compound  symmetry  case  method  E_form [eV atom⁻¹]  measured
CoTa2S6  #6  -  r2SCAN+rVV10  -0.98  -
AsF  P31  -  r2SCAN+rVV10  -1.29  -
Ga8Si  #53  -  DFT (r2SCAN)  0.03  -
TiSi  #141  -  DFT (r2SCAN)  -0.78  TiSi (Pnma): formation enthalpy = -39.2 kcal/mol (298 K)
SrAuSF  #67  -  DFT (r2SCAN)  -2.26  -
MnTiNbN2  #129  -  DFT (r2SCAN)  -1.23  -
BaVC  #129  -  DFT (r2SCAN)  -0.17  -
VFeRuSi  #216  -  DFT (r2SCAN)  -0.47  -
Na10CaIn8TiS20  #3  -  hybrid DFT (HSE06)  -1.10  -
NbV7Te8  #164  -  r2SCAN+rVV10  -0.57  -
Ag3SbO3  #148  -  r2SCAN+rVV10  -0.83  -
Li2C2O4·8H2O  #2  -  r2SCAN+rVV10  -1.21  -
In5Ge3  I4/mcm  -  DFT (r2SCAN)  0.18  -
Y2Mo3N6  #193  -  DFT (r2SCAN)  -1.16  -
LuNbGe  #62  -  DFT (r2SCAN)  -0.63  -
Mn2FeIr  #152  -  DFT (r2SCAN)  -0.22  -
Mg2Ta2O5  #164  -  DFT (r2SCAN)  -2.59  -
Bi2CoO5  P1  no spin  r2SCAN+U+rVV10  -1.26  -
Ba4Sc3O10  #139  -  DFT (r2SCAN)  -3.03  -
Ca2ScAsS2  #139  -  DFT (r2SCAN)  -2.10  -
Sr2ZnO2(SeO4)  #62  -  DFT (r2SCAN)  -1.85  -
Fe2F5  #2  -  r2SCAN+U  -2.56  -
CaPb(BO3)2  #148  -  DFT (r2SCAN)  -2.35  -
RhGa3P2  #8  -  r2SCAN+rVV10  -0.54  -
ZrCO4  #141  -  r2SCAN+rVV10  -2.51  -
BaMn3FeF11  #173  -  DFT (r2SCAN)  -3.08  -
Mg3Cd2O5  #166  -  DFT (r2SCAN)  -2.21  -
BaIn2ZrSe6  P-1  -  DFT (r2SCAN)  -1.32  -
Na3TbHfO5  C2/m  -  DFT (r2SCAN)  -2.90  -
Ga2TeF4  #63  -  r2SCAN+rVV10  -2.19  -
BiTa2S7  #11  -  r2SCAN+rVV10  -0.80  -
antiperovskite Mn3CuN  Pm-3m  -  DFT (r2SCAN)  -0.32  -